Computed values

r²SCAN+rVV10 shifted to the HSE06 gap gives tetragonal BiAl2Te4 (I4/m) a long-wavelength index of refraction of 3.15, an ε∞ of 9.91, an index of refraction n for 589 nm light of 3.41, a birefringence in the long-wavelength limit of 0.456, an optical birefringence at 589 nm of 0.758 and a direct absorption onset at α = 1 μm⁻¹ of 1.40 eV.
DFT-HSE06 predicts that triclinic TlAg2MoCl8 (P-1) has a calculated band gap of 1.75 eV.
DFT-r2SCAN gives monoclinic Cr2Ru3Ir3 (Pm) a dNN(Cr–Ir) of 2.65 Å, a dNN(Cr–Ru) of 2.65 Å and a shortest Ru–Ru distance of 2.65 Å.
DFT-HSE06 gives triclinic La4V5Si4O22 (P-1) a calculated band gap of 1.28 eV.
DFT-r2SCAN gives cubic ordered Ga0.75Al0.25N (P-43m) an electron occupation of the 4s subshell per gallium atom of 0.7, a barycentre of the filled part of the Ga 4s band referenced to the valence band edge Ev of -7.06 eV, an electron occupation of the 4p subshell per gallium atom of 1.0, a barycentre of the filled part of the Ga 4p band referenced to the valence band edge Ev of -3.12 eV, an electron occupation of the 3p subshell per aluminum atom of 0.8 and a barycentre of the filled part of the Al 3p band referenced to the valence band edge Ev of -3.27 eV.
DFT-r2SCAN predicts that trigonal Ca6N3Br2F (P-3m1) has an in-plane (ab) hole effective mass of 4.3 mₑ and a hole effective mass along [001] of 48 mₑ.
r²SCAN+U predicts that orthorhombic Na2Li3FeO4 (Pnnm) has an electron m* (∥ c) of 7.3 mₑ, an electron effective mass along b of 21 mₑ and a me* along a of 43 mₑ.
r²SCAN+rVV10 predicts that cubic Li5InBr8 (F-43m) has an electron effective mass mn* (density of states) of 0.31 mₑ, an effective DOS Nc (T = 300 K) of 4.4e+18 cm^-3, a CB1–CB2 separation of 3.28 eV, a mh* of 2.2 mₑ, a hole DOS mass mdh of 7.0 mₑ and a VB effective density of states at 300 K of 4.7e+20 cm^-3.